Simulation summary

With r2SCAN+rVV10, we obtain for CaBaTe₂ (space group R3̄m) a splitting of the top two valence bands of 0.02 eV.

With r2SCAN+rVV10, we obtain for Zn₃PI₃ (space group Pm) a splitting of the top two valence bands of 0.00 eV.

With r2SCAN+rVV10, we obtain for Al₂Na₂TeS₃ (space group C2) a splitting of the top two valence bands of 0.12 eV.

Calculations on KCuMgS2 (space group P2/c) with r2SCAN meta-GGA yield a splitting of the top two valence bands of 0.04 eV.

With r2SCAN+rVV10, we obtain for PdAg₂Br₄ (space group Cmce) a splitting of the top two valence bands of 0.20 eV.

With r2SCAN+rVV10, we obtain for C₁₁H₁₄BrKN₄O₂Pt (space group C2/m) a splitting of the top two valence bands of 0.07 eV.

With r2SCAN meta-GGA, we obtain for K4Ru2OF10 (space group I4/mmm) a splitting of the top two valence bands of 0.02 eV.

Calculations on CuEr₂KSe₄ (space group Cmcm) with r2SCAN meta-GGA yield a splitting of the top two valence bands of 0.08 eV.

Calculations on C12H10BiBr3N2 (space group P-1) with r2SCAN+rVV10 yield a splitting of the top two valence bands of 0.07 eV.

With r2SCAN meta-GGA, we obtain for Ba₂As₆O₁₁ (space group P1) a splitting of the top two valence bands of 0.22 eV.

Calculations on C₁₂H₁₆Br₂ (space group P2₁/c) with r2SCAN+rVV10 yield a splitting of the top two valence bands of 0.00 eV.

With r2SCAN meta-GGA, we obtain for MgSe₂ (space group R3̄m) a splitting of the top two valence bands of 0.37 eV.

Calculations on Na₃B₇O₁₂ (space group P1̄) with r2SCAN meta-GGA yield a splitting of the top two valence bands of 0.04 eV.

With r2SCAN+rVV10, we obtain for Rb4KCuSb2 (space group R-3m) a splitting of the top two valence bands of 0.01 eV.

Calculations on C₁₂H₂₁NO (space group P1̄) with r2SCAN+rVV10 yield a splitting of the top two valence bands of 0.00 eV.

Calculations on Cs2Pb(OH)6 (space group R-3) with r2SCAN meta-GGA yield a splitting of the top two valence bands of 0.00 eV.

With r2SCAN meta-GGA, we obtain for SnYO₂N (space group P6₃cm) a splitting of the top two valence bands of 0.00 eV.

With r2SCAN meta-GGA, we obtain for ilmenite-type NbLiO₃ a splitting of the top two valence bands of 0.10 eV.

Calculations on NaK₂Rb₃Br₆ (space group C2/m) with r2SCAN+rVV10 yield a splitting of the top two valence bands of 0.00 eV.

Calculations on Pb₂Cd₂K₃Rb (space group Pm) with r2SCAN meta-GGA yield a splitting of the top two valence bands of 0.40 eV.

With r2SCAN meta-GGA, we obtain for Rh₂TaScSb₂ (space group Pmn2₁) a splitting of the top two valence bands of 0.18 eV.

With r2SCAN+rVV10, we obtain for CdTlRbBr₄ (space group P2₁/m) a splitting of the top two valence bands of 0.00 eV.

Calculations on B2 KCl with r2SCAN+rVV10 yield a splitting of the top two valence bands of 0.89 eV.

With r2SCAN+rVV10, we obtain for C₁₃H₁₆N₄O₅ (space group Cc) a splitting of the top two valence bands of 0.00 eV.